Simulation summary

Within r2SCAN+D3(BJ), HfPd$_{3}$ (R-3m, no. 166) is found to have a density of states within about 0.4 eV of the Fermi level of 0.196 states/eV per atom.

Within HISS, neutral $\mathrm{P_{N}}$ (site 5 of 7) in Ga$_{6}$Al$_{2}$N$_{7}$P (P3m1, no. 156) (48-atom cell) is found to have a density of states within about 0.4 eV of the Fermi level of 0.029 states/eV per atom.